DFT results

[r²SCAN] RbCdFe2Br8 in C2/m: mean Fe spin moment together with the spin it induces in its surroundings = 4.49 μB
[HSE] Cs₂KSnBr₆ in I4/m: calculated band gap = 0.68 eV
[r²SCAN] Pd8AuSi2 in Immm: DOS(EF) = 0.37 per eV per atom
[r²SCAN] CaMnCoAs₂ in Cm: mean Mn spin moment together with the spin it induces in its surroundings = 3.84 μB, mean Co spin moment together with the spin it induces in its surroundings = 2.01 μB
[r²SCAN] Rb2NpO3 in Cmc21: ΔEf = -2.50 eV per atom
[r²SCAN] Sr2Ag3Au in Fmmm: calculated energy gap including spin-orbit interaction = 0.00 eV
[r²SCAN] Ti₂PdAu₂ in Cmcm: elastic stiffness constant C11 = 253 GPa, elastic stiffness constant C12 = 121 GPa, elastic stiffness constant C13 = 108 GPa, elastic stiffness constant C22 = 254 GPa, elastic stiffness constant C23 = 105 GPa, elastic stiffness constant C33 = 246 GPa
[r2SCAN+rVV10] InSeF in C2/m: elastic stiffness constant C11 = 32.6 GPa, elastic stiffness constant C12 = 12.0 GPa, elastic stiffness constant C13 = 26.0 GPa, elastic stiffness constant C22 = 100 GPa, elastic stiffness constant C23 = 33.7 GPa, elastic stiffness constant C33 = 87.7 GPa
[r²SCAN] TiCuSn in I4/mmm: electron occupation of the 3d subshell per titanium atom = 3.0, centre of gravity of the occupied Ti 3d states with respect to the Fermi energy = -1.47 eV, electron occupation of the 3d subshell per copper atom = 9.7, centre of gravity of the occupied Cu 3d states with respect to the Fermi energy = -3.20 eV, electron occupation of the 5s subshell per tin atom = 1.4, centre of gravity of the occupied Sn 5s states with respect to the Fermi energy = -8.01 eV
[r²SCAN] ScZn₂ in P6̄2m: average Bader volume of Sc = 11.9 Å^3, average Bader volume of Zn = 19.5 Å^3
[r²SCAN] Li₂Ag₂Al in C2/m: free-carrier plasma energy without interband screening = 7.68 eV, unscreened plasma energy (minimum over polarisation directions) = 6.38 eV, energy of the lowest plasmon mode = 9.04 eV, negative of the ratio of the real to the imaginary part of the permittivity at 633 nm = 2.1, solar absorptance at zero transmittance = 18 %, visible transmittance T_vis at a film thickness of 10 nm = 48 %
[r2SCAN+rVV10] TlAcGeS₄ in P2₁/m: [101̄]-direction electron mass = 0.47 m₀, electron effective mass along [010] = 0.47 m₀, effective electron mass at 13° to the [101] direction = 1.0 m₀
[r2SCAN+rVV10] NaBeCl₃ in P1̄: atomic volume = 22.8 Å³/atom
[r²SCAN] HfZrCo₄B₄ in P4/mmm: principal component of the electric field gradient at the hafnium site = -19.2 ×10²¹ V/m², Hf-site field-gradient asymmetry parameter = 0.00, Hf quadrupolar coupling constant CQ (absolute value) = 1565 MHz, highest Hf NQR frequency = 335 MHz, principal component of the electric field gradient at the zirconium site = -7.07 ×10²¹ V/m², Zr-site field-gradient asymmetry parameter = 0.00
[r²SCAN] VRuIr in Cmcm: calculated band gap = 0.00 eV
[r²SCAN] PtInTe in Pca2₁: imaginary part of the interband dielectric function at 3 eV = 20, imaginary part of the interband dielectric function at 5 eV = 7.7
[r²SCAN] La₂MgNi₂ in Immm: ρλ along the worst axis = 20.9 ×10⁻¹⁶ Ω m², spin polarization of the current = 18 %
[r2SCAN+rVV10] Ca₃NBr₃ in P2₁/m: calculated band gap = 2.95 eV
[r²SCAN] SrPtV₂O₈ in P3̄m1: r2SCAN gap without SOC = 2.18 eV
[r2SCAN+U+rVV10] K₂BeMnCl₆ in R32: energy above the convex hull = 142 meV per atom, calculated density = 1.92 g/cm³
[r²SCAN] HoCu₄Ag in F4̄3m: plasma frequency = 3.64 eV, RMS Fermi velocity = 3.60 ×10⁵ m/s, product of resistivity and mean free path = 15.8 ×10⁻¹⁶ Ω m²
[r²SCAN] ScTi3Co4 in P4/mmm: electron occupation of the 3d subshell per scandium atom = 2.1, centre of gravity of the occupied Sc 3d states with respect to the Fermi energy = -2.30 eV, electron occupation of the 3d subshell per titanium atom = 2.9, centre of gravity of the occupied Ti 3d states with respect to the Fermi energy = -2.26 eV, electron occupation of the 3d subshell per cobalt atom = 7.8, centre of gravity of the occupied Co 3d states with respect to the Fermi energy = -2.46 eV
[r²SCAN] Y₂AgAu₃ in P4mm: DOS(EF) (with SOC) = 0.35 per eV per atom
[r²SCAN] CaMnZr₂N₄ in Cmcm: distance between the nearest manganese and nitrogen atoms = 1.95 Å, distance between the nearest zirconium and nitrogen atoms = 2.12 Å, distance between the nearest calcium and nitrogen atoms = 2.45 Å